Calculated properties

With DFT (r2SCAN), we obtain for an In atom (bonded to 5 O; 3.52 Å from the defect) at an O vacancy (charge +2; the missing O was bonded to 2 In and 2 Zn; nearest metals Zn at 2.5 Å, Zn at 2.5 Å, In at 2.5 Å, In at 3.0 Å and Zn at 3.1 Å) in amorphous indium gallium zinc oxide with an atomic ratio of In:Ga:Zn = 2:1:3 (remark: such values missed their lab check, which had only other elements; a learned potential made the glass) a quadrupole coupling C_Q of ¹¹⁵In of -160 MHz and a field-gradient asymmetry η of 0.65.

Calculations on an In atom (bonded to 6 O; 3.38 Å from the defect) at an O vacancy holding one H (charge +1; as H on metal; the missing O was bonded to 1 In, 1 Ga and 1 Zn; nearest metals In at 1.9 Å, Ga at 2.3 Å, Zn at 2.4 Å, In at 2.8 Å and In at 3.4 Å) in amorphous-phase InGaZnO4 with DFT (r2SCAN) (remark: such values missed their lab check, which had only other elements; a learned potential made the glass) yield a quadrupole coupling C_Q of ¹¹⁵In of -207 MHz and a field-gradient asymmetry η of 0.48.

Calculations on an In atom (bonded to 5 O; to 6 O without the defect; 2.26 Å from the defect) at an O vacancy (charge 0; the missing O was bonded to 2 In and 2 Ga; nearest metals Ga at 1.5 Å, Ga at 1.7 Å, In at 2.3 Å, In at 2.4 Å and Ga at 3.4 Å) in amorphous indium gallium zinc oxide with an atomic ratio of In:Ga:Zn = 4:1:1 with HSE06 on r2SCAN geometries (remark: such values missed their lab check, which had only other elements; a learned potential made the glass; the structure isn't a minimum in HSE06) yield a quadrupole coupling C_Q of ¹¹⁵In of 126 MHz.

Calculations on an In atom (bonded to 6 O; 3.18 Å from the defect) at an O vacancy holding one H (charge -1; as H on metal; the missing O was bonded to 1 In and 2 Ga; nearest metals Ga at 1.8 Å, Ga at 1.8 Å, In at 2.1 Å, Ga at 3.6 Å and Ga at 3.6 Å) in amorphous indium gallium zinc oxide with an atomic ratio of In:Ga:Zn = 2:3:1 with HSE06 on r2SCAN geometries (remark: such values missed their lab check, which had only other elements; a learned potential made the glass; it may ionize in a larger cell; metals trap two of the electrons, and in HSE06 such forms are almost never as stable as charge +1; the sign means little, as η is near 1) yield a quadrupole coupling C_Q of ¹¹⁵In of 219 MHz.

Calculations on an In atom (bonded to 6 O; 2.97 Å from the defect) at interstitial H (charge -1; as H on metal; nearest metals In at 1.9 Å, In at 1.9 Å, In at 2.4 Å, Zn at 2.7 Å and In at 3.0 Å) in amorphous indium gallium zinc oxide with an atomic ratio of In:Ga:Zn = 10:1:1 with LAK on r2SCAN geometries (remark: such values missed their lab check, which had only other elements; a learned potential made the glass; usually not the lowest form at this charge) yield a quadrupole coupling C_Q of ¹¹⁵In of 152 MHz.

With LAK on r2SCAN geometries, we obtain for an In atom (bonded to 5 O at 2.05 to 2.23 Å) (the higher in coupling of 2 such) in amorphous InZnO_x (In/Zn = 5/1) (defect-free quenched configuration #2) (remark: such values missed their lab check, which had only other elements; a learned potential made the glass) a quadrupole coupling C_Q of ¹¹⁵In of 205 MHz.

Calculations on an In atom (neighbours O at 2.17, 2.20, 2.24, 2.26, 2.27 and 2.33 Å; nearest metal Ga at 2.94 Å; 1.98 Å from the defect) at an O vacancy (charge +2; the missing O was bonded to 4 In; nearest metals In at 2.0 Å, In at 2.2 Å, In at 2.3 Å, In at 3.0 Å and Ga at 3.2 Å) in amorphous InGaO_x (In/Ga = 3/1) with DFT (r2SCAN) (remark: such values missed their lab check, which had only other elements; a learned potential made the glass; the sign means little, as η is near 1) yield a quadrupole coupling C_Q of ¹¹⁵In of -92 MHz and a field-gradient asymmetry η of 0.99.

With DFT (r2SCAN), we obtain for an In atom (bonded to 6 O at 2.14 to 2.45 Å) in amorphous indium gallium zinc oxide with an atomic ratio of In:Ga:Zn = 4:2:3 (defect-free quenched configuration #4) (remark: such values missed their lab check, which had only other elements; a learned potential made the glass; the sign means little, as η is near 1) a quadrupole coupling C_Q of ¹¹⁵In of 229 MHz and a field-gradient asymmetry η of 0.91.